Computed values

rhombohedral Pt6Fe7 [R-3m, No. 166], (10-11) slab, 12.2 Å thin film
functional: DFT-PBEsol
density of states within about 0.2 eV of the Fermi level: 0.827 states/eV per atom
spin polarisation near the Fermi level: -35.58 %
largest spin moment on one atom: 3.119 μB

tetragonal NiMoSrP2 [I-4m2, No. 119]
functional: TM
density of states within about 0.2 eV of the Fermi level: 0.454 states/eV per atom

monoclinic Ni2VGe [P2_1/m, No. 11]
functional: DFT-PBEsol
density of states within about 0.2 eV of the Fermi level: 0.793 states/eV per atom
shear modulus (Hill average): 42.19 GPa
Young's modulus (Hill average): 118.2 GPa
Poisson's ratio (Hill average): 0.401
longitudinal speed of sound in a polycrystal: 5.512 km/s
transverse speed of sound in a polycrystal: 2.239 km/s

tetragonal ordered Ta0.8Nb0.2Ir [P4/mmm, No. 123]
functional: r2SCAN-L
density of states within about 0.2 eV of the Fermi level: 0.782 states/eV per atom

tetragonal InNi2Np2 [P4/mbm, No. 127], (100) slab, 10.5 Å thin film
functional: DFT (r2SCAN)
remark: not the ground state
density of states within about 0.2 eV of the Fermi level: 0.962 states/eV per atom
spin polarisation near the Fermi level: 38.61 %
largest spin moment on one atom: 3.974 μB

MgZrPdCu [F-43m], (110) surface, 11.3 Å film
functional: DFT (r2SCAN)
remark: doubtful
density of states within about 0.2 eV of the Fermi level: 0.722 states/eV per atom

tetragonal CoYSi [P4/nmm, No. 129], (100) slab, 9.8 Å thin film
functional: r2SCAN+rVV10
density of states within about 0.2 eV of the Fermi level: 0.539 states/eV per atom

cubic IrRuMnNb [F-43m, No. 216], (110) slab, 8.7 Å thin film
functional: vdW-DF
density of states within about 0.2 eV of the Fermi level: 0.770 states/eV per atom
spin polarisation near the Fermi level: 21.78 %
largest spin moment on one atom: 3.785 μB